Calculated properties

[DFT-HSE06] HfTiNi2GaBi [Fdd2, No. 43]: energy of formation = -0.54 eV per atom
[PET-OMat-S (machine-learned potential)] Hf3Ni2Si4 [C2/m, No. 12]: energy of formation = -0.77 eV per atom
[DFT-HSE06] ordered Mn4OsSi0.5Ge0.5 [C2/m, No. 12] (remark: doubtful: it includes the strain energy of another functional's geometry): energy of formation = 0.25 eV per atom
[DFT-PBEsol] Co6Pd [R-3m]: energy of formation = 0.08 eV per atom
[DFT-PBEsol] ordered SrMo0.5W0.5O3 [C2/m, No. 12]: energy of formation = -2.50 eV per atom
[DFT-HSE06] Y4Ru4Ga [C2/m, No. 12] (remark: doubtful: it includes the strain energy of another functional's geometry): energy of formation = -0.47 eV per atom
[DFT-r2SCAN] La8Bi2As3PTe2 [C2/m, No. 12]: energy of formation = -1.74 eV per atom
[DFT-r2SCAN] Pd3Te4 [Fd-3m, No. 227]: energy of formation = -0.34 eV per atom